a-Si3N4 with 4.3 NH2/nm² and 4.3 NH/nm², HfCl4 adsorbed on a full inhibitor layer of butylamine (bound by BuNH2 → C4H11N*; 1.7 per nm²), 1.16 nm² supercell
functional: transition-state theory on ωB97M-V//r2SCAN+rVV10
remark: not checked against measurements; one patch of a glass that a learned potential made; the slab has a lower form; with estimated vibrations
Arrhenius activation energy of molecular desorption at 250 °C: 2.59 eV
log10[k_des,mol (s⁻¹)] at 150 °C: -12.1
log10[k_des,mol (s⁻¹)] at 250 °C: -6.2
log10[k_des,mol (s⁻¹)] at 350 °C: -2.2

bare Ru(0001), WCl5 adsorbed, 1.01 nm² cell
functional: transition-state theory on r2SCAN+rVV10
Arrhenius activation energy of molecular desorption at 250 °C: 5.24 eV
log10 of the pre-exponential for desorption of the adsorbed molecule without reaction, in s⁻¹, at 250 °C: 18.6
log10[k_des,mol (s⁻¹)] at 150 °C: -43.8
log10[k_des,mol (s⁻¹)] at 250 °C: -31.9
log10[k_des,mol (s⁻¹)] at 350 °C: -23.8
log10[k_des,mol (s⁻¹)] at 450 °C: -18.0

amorphous Al2O3 with 7.2 OH per nm², PH3 adsorbed, 1.11 nm² cell
functional: transition-state theory on rev-vdW-DF2//r2SCAN+rVV10
remark: not checked against measurements; includes a surface proton's move; one patch of a glass that a learned potential made; the slab has a lower form
Arrhenius activation energy of molecular desorption at 250 °C: 0.31 eV
log10[k_des,mol (s⁻¹)] at 150 °C: 11.0
log10[k_des,mol (s⁻¹)] at 250 °C: 11.8
log10[k_des,mol (s⁻¹)] at 350 °C: 12.2
log10[k_des,mol (s⁻¹)] at 450 °C: 12.5

amorphous SiO2 with 4.1×10¹⁴ OH/cm², Mo(CO)6 adsorbed on a full inhibitor layer of trimethoxy(phenyl)silane (bound by SiPh(OMe)3 + H* → SiC8H11O2* + CH4O; 2.1 per nm²), less one molecule per cell,, 1.45 nm² supercell
functional: transition-state theory on HSE06-D3(BJ)//r2SCAN+rVV10
remark: not checked against measurements; one patch of a glass that a learned potential made; the reference layer relaxed to a lower form; the slab has a lower form; with estimated vibrations
Arrhenius activation energy of molecular desorption at 250 °C: 0.78 eV
log10[k_des,mol (s⁻¹)] at 150 °C: 7.2
log10[k_des,mol (s⁻¹)] at 250 °C: 8.9
log10[k_des,mol (s⁻¹)] at 350 °C: 10.1

amorphous HfO2 with 6.7×10¹⁴ OH/cm², bis(ethylcyclopentadienyl)ruthenium adsorbed on a full inhibitor layer of acetylacetone (enol) (bound by Hacac + OH* → C5H7O2* + H2O; 3.3 per nm²), 1.19 nm² supercell
functional: transition-state theory on r2SCAN+rVV10
remark: not checked against measurements; crowded by its periodic images; one patch of a glass that a learned potential made; with estimated vibrations
Arrhenius activation energy of molecular desorption at 250 °C: 0.71 eV
log10 of the pre-exponential for desorption of the adsorbed molecule without reaction, in s⁻¹, at 250 °C: 18.2
log10[k_des,mol (s⁻¹)] at 150 °C: 9.8
log10[k_des,mol (s⁻¹)] at 250 °C: 11.4
log10[k_des,mol (s⁻¹)] at 350 °C: 12.5

clean tungsten (110) surface, MoCl5 adsorbed on a full inhibitor layer of butanethiol (bound by BuSH → C4H9* + S* + ½ H2; 2.7 per nm²), less one molecule per cell,, 1.48 nm² supercell
functional: transition-state theory on optB88-vdW//r2SCAN+rVV10
remark: not checked against measurements; with estimated vibrations
Arrhenius activation energy of molecular desorption at 400 °C: 5.06 eV
log10[k_des,mol (s⁻¹)] at 250 °C: -30.1
log10[k_des,mol (s⁻¹)] at 400 °C: -19.2
log10[k_des,mol (s⁻¹)] at 550 °C: -12.3